| formula | space group | case | method | remark | result |
|---|---|---|---|---|---|
| AgCu4NiSn2 intermetallic | Pm, no. 6 | (010) plane strained biaxially by +2%, remaining dimensions unchanged | r2SCAN | - | average DOS within approximately ±0.2 eV of the Fermi level 0.383 states/eV per atom; energy difference ΔE with respect to the unstrained lattice 8.008 meV atom⁻¹; average in-plane normal stress (+ tensile, − compressive) 4.372 GPa |
| AuCu2GeTe4 | I-42m, no. 121 | - | PBEsol | - | average DOS within approximately ±0.2 eV of the Fermi level 0.429 states/eV per atom |
| NpFe2Si2 (neptunium iron silicide) | I4/mmm, no. 139 | - | PBEsol | - | average DOS within approximately ±0.2 eV of the Fermi level 2.164 states/eV per atom; spin polarisation of the electronic states near the Fermi level 71.15 %; max. atomic spin moment ms 3.066 Bohr magnetons |
| A15 Cr3Pt | Pm-3n | - | HISS | - | average DOS within approximately ±0.2 eV of the Fermi level 1.002 states/eV per atom |
| CaEuFe4Si4 | Cmmm | -3% biaxial strain in the (010) plane | SCAN+rVV10 | doubtful: the average over energy may be far from the value at the Fermi level itself, and can even change the other way | average DOS within approximately ±0.2 eV of the Fermi level 0.861 states/eV per atom |
| CuMoFe2Pt4 intermetallic | P4/mmm, no. 123 | +0.75% (001) biaxial strain | vdW-DF-cx | - | average DOS within approximately ±0.2 eV of the Fermi level 0.671 states/eV per atom; spin polarisation of the electronic states near the Fermi level -15.72 %; max. atomic spin moment ms 2.878 Bohr magnetons |
| Fe2PtNiN | P4/mmm | at 10 GPa | HSE06 | doubtful: the cells may be in different spin or electronic states, so their differences needn't come from the stated change | average DOS within approximately ±0.2 eV of the Fermi level 0.245 states/eV per atom; spin polarisation of the electronic states near the Fermi level -41.52 %; G_Hill 105.9 GPa; VRH-averaged elastic modulus E 275.1 GPa; C11 392.4 GPa; C12 137.8 GPa |
| ZnSb2 (zinc antimonide) | P-3m1, no. 164 | - | HSE06 | - | average DOS within approximately ±0.2 eV of the Fermi level 0.337 states/eV per atom; average Fermi velocity 10.04 10⁵ m/s |